Computed values

Crystal, Space group, Functional, Hf 5d contribution to N(E_F) in states per eV per Hf atom, Fe 3d contribution to N(E_F) in states per eV per Fe atom, Al 3p contribution to N(E_F) in states per eV per Al atom
Hf4Fe3Al16, "P4/mmm, tetragonal", r²SCAN, 0.43, 0.82, 0.13